α-Sn in Fd3̄m, substitutional arsenic dopant, 1 in every 32 substituted; DFT-PBE (remark: doubtful); substitutional energy: 0.27 eV
tetragonal Zr₄Ti₄N₅ in P4̄m2, substitutional lead impurity at the titanium site (site 1 of 2), 1 in every 8 substituted; MACE-MPA-0 (machine-learned potential); substitutional energy: 2.10 eV
Ca4In4SbAs3 in R3m, P substituting for Sb, 1 in 4; DFT (r2SCAN); substitutional energy: -0.30 eV
rhombohedral LuBiAl₂O₆ in R3, substitutional germanium impurity at the bismuth site, 1 in every 4 substituted; DFT (r2SCAN); substitutional energy: 1.14 eV
β-InSe in P6₃/mmc, substitutional chlorine impurity at the selenium site, 1 in every 16 substituted; PBE+D3(BJ) (remark: doubtful); substitutional energy: 0.22 eV
C11b Cr₂Al, substitutional tin impurity at the aluminum site, 1 in every 9 substituted; MACE-MPA-0 (machine-learned potential); substitutional energy: 1.27 eV
hexagonal Na₂LiSbO₄ in P6̄m2, substitutional magnesium impurity at the lithium site, at a (0001) biaxial strain of -1% (ordered structure's axes), site fraction 1/4; DFT (LDA) (remark: doubtful: it includes the strain energy of another functional's geometry); substitutional energy: -2.26 eV
rhombohedral ordered SnSe₀.₅S₁.₅ in R3̄m, substitutional arsenic impurity at the sulfur site, 1 in every 12 substituted; PET-OMat-S (machine-learned potential); substitutional energy: 1.46 eV
diamond cubic Si, substitutional antimony dopant, 1 in every 54 substituted; DFT-PBEsol; substitutional energy: 0.86 eV
orthorhombic ordered Si₀.₅Ge₀.₅ in Imm2, substitutional sulfur impurity at the germanium site, 1 in every 16 substituted; DFT-PBEsol; substitutional energy: 0.42 eV
rhombohedral K₃Au₃Sb₂ in R3̄m, substitutional zinc impurity at the gold site, 1 in every 12 substituted; DFT-PBE (remark: doubtful); substitutional energy: 0.69 eV
WMoSe3Te in P3m1, Cr substituting for Mo, 1 in 4; optB88-vdW (remark: doubtful: it includes the strain energy of another functional's geometry); substitutional energy: 0.73 eV
tetragonal Si₈C₅Ge₃ in P4̄, substitutional antimony impurity at the germanium site (site 1 of 2), 1 in every 6 substituted; DFT (r2SCAN) (remark: doubtful: it includes the strain energy of another functional's geometry); substitutional energy: 1.83 eV
monoclinic In₃As₂Sb in Pm, substitutional cadmium impurity at the indium site (site 3 of 6), 1 in every 12 substituted; r²SCAN+D3(BJ) (remark: doubtful: it includes the strain energy of another functional's geometry); substitutional energy: 0.73 eV
ZnI₂, substitutional sulfur impurity at the iodine site in a sheet, 1 in every 24 substituted; DFT (r2SCAN); substitutional energy: 1.44 eV
vysotskite (PdS) in P42/m, Se substituting for S, 1 in 16; PET-OMat-S (machine-learned potential); substitutional energy: 0.18 eV
Ag3Pb3AuSb in Pmm2, Bi substituting for Sb, 1 in 4; DFT-PBEsol; substitutional energy: 0.02 eV
cubic Ta₆SnPb in Pm3̄, substitutional germanium impurity at the lead site, 1 in every 4 substituted; PET-MAD-S 1.6 (machine-learned potential); substitutional energy: -1.63 eV
trigonal GaP in P3m1, substitutional tin impurity at the gallium site, +0.75% biaxial strain in the (0001) plane, 1/18 doping; DFT-PBE (remark: doubtful); substitutional energy: 1.65 eV
Zr2N2S in P63/mmc, Cl substituting for S, 1 in 6; DFT-PBE (remark: doubtful: it includes the strain energy of another functional's geometry); substitutional energy: 0.40 eV
rhombohedral ordered Ge₀.₂₅Si₀.₇₅ in R3m, substitutional indium impurity at the silicon site (next to 3 Ge and 1 Si), +1.5% biaxial strain in the (0001) plane (cubic {111}), 1 in 21 substituted; PET-OMAD-S (machine-learned potential); substitutional energy: 0.66 eV
cubic W in Im3̄m, substitutional iron dopant, 1 in every 32 substituted; r²SCAN+rVV10 (remark: doubtful: it includes the strain energy of another functional's geometry); substitutional energy: 0.83 eV
tetragonal CaN₂ in I4/mmm, substitutional strontium impurity at the calcium site, 1 in every 8 substituted; PET-OMAD-S (machine-learned potential); substitutional energy: 0.21 eV
hexagonal MoNiP in P6̄2m, substitutional sulfur impurity at the phosphorus site (3-fold site), 1 in every 9 substituted; DFT-PBE; substitutional energy: 1.52 eV
orthorhombic ordered Sn₀.₃₇₅Si₀.₆₂₅ in Amm2, substitutional gallium impurity at the tin site (site 2 of 3), 1 in every 12 substituted; DFT-PBEsol; substitutional energy: -0.42 eV
ZnS in Cm, P substituting for S (site 1 of 5), 1 in 15; PET-OMat-S (machine-learned potential); substitutional energy: 2.10 eV
cubic ordered Hf₀.₇₅Ti₀.₂₅N in Pm3̄m, substitutional vanadium impurity at the titanium site, 1 in every 4 substituted; DFT-PBEsol; substitutional energy: 1.74 eV
rock-salt NbC in Fm3̄m, substitutional tantalum impurity at the niobium site, 1 in every 16 substituted; PET-MAD-S 1.6 (machine-learned potential); substitutional energy: -0.21 eV
InGaAl2O6 in R3, Cd substituting for Al (site 2 of 2), 1 in 8; SevenNet-0 (machine-learned potential); substitutional energy: 6.45 eV
GeC7 in P-43m, Si substituting for Ge, 1 in 8; PET-OMat-S+D3(BJ) (machine-learned potential); substitutional energy: -2.15 eV
orthorhombic ZrO₂ in Ccce, substitutional bismuth impurity at the zirconium site, +2% biaxial strain in the (110) plane, 1/8 doping; DFT (r2SCAN) (remark: doubtful: it includes the strain energy of another functional's geometry); substitutional energy: 8.72 eV
orthorhombic ordered Cu₂Sb₀.₂₅As₀.₇₅ in Amm2, substitutional tin impurity at the arsenic site (site 1 of 2), 1 in every 6 substituted; DFT-PBE; substitutional energy: 0.04 eV